Compound & Symmetry & Case & Functional & Remark & Result \\
\hline
O-site N in amorphous In-Zn mixed oxide ([In]:[Zn] = 1:3) & - & O site, d(O–Zn) = 1.93, 1.96, 2.19 Å and d(O–In) = 2.17 Å in the defect-free cell & DFT (r2SCAN) & a learned potential made the glass; not checked against measurements, and a related check on crystals missed; one site in one model & (1+/1-) level relative to the valence band maximum 0.70 eV \\
H-terminated Si(111) (one H per surface Si atom) & - & etch step (*Si)GeH2(OH) + H2O(g) → *SiH + GeH2(OH)2(g) (H2O breaking the last Ge-Si back bond), 1.15 nm² surface cell & r2SCAN+rVV10 & not checked against measurements; the reference surface relaxed to a lower form & ΔE_ads prior to reaction (< 0 when bound) -0.36 eV; reaction energy ΔE_r (free reactants → free products) 0.13 eV; E(adsorbed products) − E(separated reactants) -0.03 eV; desorption energy E_des of the volatile product 0.16 eV \\
gaseous Mg(CF3)2 & - & name: bis(trifluoromethyl)magnesium & ωB97M-V without VV10//ωB97X-D3(BJ) & - & μ 0.07 D \\
polar Pca2₁ Hf0.5Zr0.5O2 containing Mg on 6.25% of cation sites together with compensating O-site vacancies on 3.12% of O sites & - & (111) film, +2% biaxial strain, Hf15Zr15Mg2O62 SQS cell, single domain, axis 1 = long axis, axis 3 ∥ P (fluorite reference) & r2SCAN+rVV10 & not checked against measurements & C44 70 GPa; C55 60 GPa; C66 88 GPa \\
indium gallium zinc oxide (ZnInGaO4) & R3m & Rh-for-Ga substitution (Rh_Ga) & DFT (r2SCAN) & - & Bader charge on Rh for defect charge state q = +2 1.73 e; Bader charge on Rh for defect charge state q = +1 1.60 e; Bader charge on Rh for defect charge state q = 0 1.37 e; Bader charge on Rh for defect charge state q = -1 1.00 e \\
amorphous In-Ga-Zn oxide (In:Ga:Zn = 1:3:2) & - & O atom (bonded to 2 In and 1 Ga; 3.00 Å from the defect) at an O vacancy holding two H (charge +2; as one H on metal and a hydroxyl; the missing O was bonded to 2 In and 1 Ga; nearest metals Ga at 1.9 Å, In at 2.1 Å, In at 2.2 Å, Ga at 3.2 Å and Ga at 3.2 Å) & LAK on r2SCAN geometries & such values missed their lab check; a learned potential made the glass & C_Q(¹⁷O) 5.33 MHz \\
polar orthorhombic (Pca21) ZrO2 & - & (111) film at -1% biaxial strain, uniform polarization reversal with the polar and spacer layers swapping roles & r2SCAN+rVV10 & this method missed its lab check; real films switch at far lower fields & forward-switching intrinsic E_c, from the steepest gradient of the energy–polarization path 10.6 MV/cm; intrinsic switching field from the maximum slope of the energy path, backward 10.6 MV/cm \\
monoclinic (P21/c) HfO2 where Al occupies 3.12% of the cation sites and F occupies 1.56% of the anion sites & - & relaxed lattice parameters and positions (zero stress), one Hf31AlO63F SQS, no configurational averaging & r2SCAN+rVV10 & - & average Born effective charge of Al 3.40 e; average Born effective charge of Hf 5.11 e; average Born effective charge of O -2.55 e; average Born effective charge of F -1.50 e \\